{"compound": "Ca₂O₆TeZn", "space_group": "R3, no. 146", "method": "PBEsol", "a-axis lattice constant [angstrom]": 5.545, "c-axis length [angstrom]": 13.46}
{"compound": "HfNbS₆Zr", "space_group": "P312, no. 149", "system": "freestanding sheet, 1-layer-thick film", "method": "vdW-DF3-opt2", "electron work function [eV]": 5.6}
{"compound": "iron monoboride", "space_group": "Cmcm, no. 63", "method": "AM05", "DOS near EF (about ±0.4 eV) [states/eV per atom]": 0.773, "spin polarisation of the electronic states near the Fermi level [%]": -48.17}
{"compound": "MoRh₆Sn", "space_group": "P4/mmm, no. 123", "method": "optB86b-vdW", "DOS near EF (about ±0.4 eV) [states/eV per atom]": 0.748}
{"compound": "LaNiS₃Sc(010) slab", "space_group": "P2₁/m, no. 11", "system": "3.7 Å slab", "method": "PBEsol", "ionization energy [eV]": 4.1}
{"compound": "C₂GeSnTi₄", "space_group": "P6̄m2, no. 187", "method": "PBEsol", "ΔHf [eV per atom]": -0.9}
{"compound": "MgSc2Ru4Al", "space_group": "P4/mmm", "method": "r2SCAN+SOC", "DOS near EF (about ±0.4 eV) [states/eV per atom]": 0.937}
{"compound": "INU", "space_group": "P4/nmm, no. 129", "system": "freestanding sheet, 2-layer", "method": "rVV10", "remark": "doubtful", "DOS near EF (about ±0.2 eV) [states/eV per atom]": 1.194, "spin polarisation of the electronic states near the Fermi level [%]": 100}
{"compound": "Co₂Mn(001) slab", "space_group": "Cmcm, no. 63", "system": "3.9 Å slab", "method": "PET-OMat-S (machine-learned potential)", "surface energy σ [J m⁻²]": 2.4}
{"compound": "NiCuAl2", "space_group": "R3m", "system": "(11-20) surface, 8.2 Å film", "method": "r2SCAN", "mean nearest-neighbour distance [angstrom]": 2.403, "geometric slab thickness excluding atomic radii [angstrom]": 7.009, "shortest interatomic distance [angstrom]": 2.289}
{"compound": "AlGaI₂S₂", "space_group": "Pc, no. 7", "method": "LDA", "remark": "doubtful: it includes the strain energy of another functional's geometry", "ΔE_mix vs. Pmn21 GaSI and Pmn21 AlSI [meV per atom]": 1.659}
{"compound": "Al₅Mn₂Sc", "space_group": "I4/mmm, no. 139", "method": "HSE06", "DOS near EF (about ±0.2 eV) [states/eV per atom]": 0.303, "spin polarisation of the electronic states near the Fermi level [%]": -28.01, "maximum spin magnetic moment on a single atom [μ_B]": 3.674}
{"compound": "Ti3Ni13", "space_group": "P-6m2", "system": "Fe substituting for Ni (next to 8 Ni and 4 Ti), 1 in 39", "method": "PBEsol", "DOS near EF (about ±0.4 eV) [states/eV per atom]": 1.064, "spin polarisation of the electronic states near the Fermi level [%]": -27.27, "net spin magnetisation per cell [μ_B]": 8.891, "maximum spin magnetic moment on a single atom [μ_B]": 1.913}
{"compound": "AlB₂P₃", "space_group": "P3m1, no. 156", "system": "Ge_P center (site 4 of 6), 1 out of 18", "method": "PBEsol", "substitutional energy [eV]": 1.6}
{"compound": "Pb₆STe₅", "space_group": "P1̄, no. 2", "system": "Na_Pb center (next to 1 S and 5 Te), 1 out of 12", "method": "LDA", "remark": "doubtful: it includes the strain energy of another functional's geometry", "substitutional energy [eV]": -0.5}
{"compound": "CuGaMn₄Se₈", "space_group": "I4̄m2, no. 119", "system": "Va_Se× center (next to 1 Cu and 3 Mn), 28-atom simulation cell, with respect to the elemental phases", "method": "r2SCAN", "E_f [eV]": 1.4}
{"compound": "CrFeSi", "space_group": "F4̄3m, no. 216", "method": "r2SCAN+SOC", "calculated bandgap energy [eV]": 0.0}
{"compound": "Fe₂Pt₉Sc", "space_group": "P4/mmm, no. 123", "system": "Co_Pt center (site 4 of 4), Co doping level: 11.1%", "method": "r2SCAN", "remark": "not the ground state", "a-axis lattice constant [angstrom]": 3.886, "c-axis length [angstrom]": 11.74, "avg. dopant–NN distance (12 neighbors) [angstrom]": 2.737, "lattice volume change on a per-atom basis [%]": -1.937}
{"compound": "Rh₂Ti₂Y(100) slab", "space_group": "I4/mmm, no. 139", "system": "6.3 Å slab", "method": "HSE06", "DOS near EF (about ±0.2 eV) [states/eV per atom]": 0.637}
{"compound": "zircon-type lutetium orthovanadate", "system": "Zn_V center, 1 out of 6", "method": "HSE06", "remark": "doubtful: it includes the strain energy of another functional's geometry", "substitutional energy [eV]": 11.6}
{"compound": "As₂Ga₇Sb₅", "space_group": "Cm, no. 8", "system": "Sn_Sb center (site 5 of 5), 1 out of 15", "method": "HSE06", "calculated energy of the lowest unoccupied state relative to the highest occupied state [eV]": 0.000}
{"compound": "Hf₂S₅SeSn", "space_group": "Cm, no. 8", "method": "r2SCAN+rVV10", "me* [m_0]": 0.57}
{"compound": "Cu₂GeS₂Te₂Zn", "space_group": "Fmm2, no. 42", "system": "Zn_Te× center, 32-atom simulation cell, with respect to the elemental phases", "method": "PBEsol", "E_f [eV]": 1.3}
{"compound": "hexagonal terbium(III) oxide(0001) slab", "system": "5.8 Å slab", "method": "PBEsol+SOC", "electron work function [eV]": 3.9, "experimental value": "Tb2O3 (Ia-3): work function 2.1 eV (apparent, from Richardson plot, thermionic emission)"}